| Compound | Symmetry | Case | Method | Result |
|---|---|---|---|---|
| ordered Ba0.5Ca0.5O | Pnma | - | DFT (PBEsol) | average volume per atom 17.1 Å3/atom |
| L10 CoPt | P4/mmm | Sc substituting for Co, 1 in 16 | hybrid DFT (HSE06) | max. atomic spin moment m$_s$ 2.431 Bohr magnetons |
| HfZrSn2S8 | C2/m | Cl substituting for S (next to 1 Hf, 1 Sn and 1 Zr), 1 in 32 | hybrid DFT (HSE06) | substitutional energy -0.84 eV |
| Ag$_2$InGaSe$_2$Te$_2$(100) surface | C2 | thickness t = 12.5 Å | DFT (r2SCAN) | electron affinity χ 5.11 eV |